Calculated properties

Formula & Space group & Case & Method & Remark & Result \\
\hline
In5GaP6 & Cm & - & DFT (PBEsol) & - & computed maximum gap around the Fermi energy 0.623 eV; computed gap between the highest occupied and lowest unoccupied levels 0.623 eV \\
trigonal KLiSO4 & - & - & DFT-LDA & - & computed maximum gap around the Fermi energy 5.178 eV; computed gap between the highest occupied and lowest unoccupied levels 5.178 eV \\
InAl2As3 & Cc & In-site Ga, substituted fraction x = 1/8 & DFT (r2SCAN) & - & computed maximum gap around the Fermi energy 1.727 eV; computed gap between the highest occupied and lowest unoccupied levels 1.727 eV \\
WAlO4 & C2/m & Br substituting for O (site 2 of 3), 1 in 24 & hybrid DFT (HSE06) & doubtful: two programs disagree under PBEsol & computed maximum gap around the Fermi energy 1.078 eV; net spin magnetisation per cell 1 μ_B \\